Calculated properties

Rb2HfF6 (rubidium hexafluorohafnate) (space group P-3m1), (11-20) face, 12.2 Å slab | N12-SX | electron affinity χ: 1.66 eV
Sr3Bi2 (tristrontium dibismuthide) (space group P-3m1), (11-20) face, 11.2 Å slab | DFT-PBEsol | electron affinity χ: 3.10 eV
Pb5CdS6 (010) surface (space group C2/m), 18.5 Å slab | r²SCAN+rVV10 | electron affinity χ: 3.76 eV
InGa2BAs4 (space group R3m), (11-20) surface, 5.9 Å film | r²SCAN+D3(BJ) | electron affinity χ: 4.42 eV
Ga2AlPAs2 (space group Imm2), (010) surface, 7.9 Å film | DFT-PBEsol | electron affinity χ: 4.22 eV
RbCa2Cl5 (space group Immm), (100) surface, 8.4 Å film | HSE12 | electron affinity χ: 1.62 eV
Hf4PtS10 (space group C2/m), 2D slab, layer count 2 | N12-SX | electron affinity χ: 4.62 eV
CsRbZn2P2 (space group P-3m1), (11-20) surface, 4.1 Å film | r²SCAN+D3(BJ)-ATM | electron affinity χ: 1.28 eV
MgCd2S2Te (11-20) surface (space group P3m1), 10.6 Å slab | DFT (r2SCAN) | electron affinity χ: 3.81 eV
ZnInPS (space group R3m), (11-20) surface, 4.0 Å film | HISS | electron affinity χ: 3.11 eV
AcOH (10-10) surface (space group R-3m), 3.6 Å slab | BEEF-vdW | electron affinity χ: 2.24 eV
MoSSe (space group R3m), 2D slab, 1-layer | HSE06+D3 (remark: doubtful) | electron affinity χ: 4.24 eV
LiC2HO2 (010) surface (space group P-1), 14.1 Å slab | DFT-PBEsol | electron affinity χ: 3.32 eV
FrPbBi (010) surface (space group Imm2), 7.2 Å slab | hybrid DFT (HSE06) | electron affinity χ: 2.17 eV
Cs4RuO4 (space group I4/m), (001) surface, 11.8 Å film | HSEsol (remark: not the ground state) | electron affinity χ: 1.00 eV
Cd4S3Te (010) surface (space group Cm), 6.4 Å slab | BLYP | electron affinity χ: 3.55 eV